DFT (r2SCAN) gives Y2CoNiZn (space group Imm2) (remark: metallic, and in good metals electrons carry most of the heat) a ratio of bulk modulus to shear modulus of 2.53, a longitudinal sound velocity v_L of 4.53 km/s, a transverse sound velocity of 2.30 km/s, an average sound velocity of 2.58 km/s, a Debye temperature (Θ_D) of 291 K and a minimal lattice thermal conductivity (k_min) of 0.73 W m-1 K-1.